Co2Ga2Sr (space group Fddd, No. 70) by DFT (r2SCAN) => net magnetic moment 0.0 μB per atom
AlCoHfNi (space group F-43m, No. 216) by DFT (r2SCAN) => net magnetic moment 0.5 μB per atom
KAg2HfF8 (space group P-1) by DFT (r2SCAN) => net magnetic moment 0.0 μB per atom
MnScSe5Sr2 (space group Cmc21, No. 36) by r2SCAN+rVV10 => net magnetic moment 0.4 μB per atom
BaInMg2Ni (space group P4/mmm, No. 123) by DFT (r2SCAN) => net magnetic moment 0.2 μB per atom
Ba2IrO6Pd (space group I4/m, No. 87) by DFT (r2SCAN) => net magnetic moment 0.0 μB per atom
AgBr2Cl2Rb2 (space group Pmm2, No. 25) by r2SCAN+rVV10 => net magnetic moment 0.0 μB per atom
CrS2Sn (space group C2/m, No. 12) by DFT (r2SCAN) => net magnetic moment 0.0 μB per atom
CaNiRh (space group Imma, No. 74) by DFT (r2SCAN) => net magnetic moment 0.0 μB per atom
Ga2Pu (space group P6/mmm, No. 191) by DFT (r2SCAN) => net magnetic moment 1.8 μB per atom
CsO9Pu3 (space group P-1, No. 2) by r2SCAN+U => net magnetic moment 0.5 μB per atom
CoLa8Mn7O24 (space group Pm-3m, No. 221) by r2SCAN+U => net magnetic moment 0.7 μB per atom
MnRh4SnZn2 (space group P4/mmm, No. 123) by DFT (r2SCAN) => net magnetic moment 0.0 μB per atom
Cl9Mn2Rb3 (space group C2/c, No. 15) by r2SCAN+U+rVV10 => net magnetic moment 0.0 μB per atom
O5Se2Ti2Yb2 (space group C2/m, No. 12) by DFT (r2SCAN) => net magnetic moment 0.0 μB per atom
AuCsF6Rb (space group Cm, No. 8) by DFT (r2SCAN) => net magnetic moment 0.0 μB per atom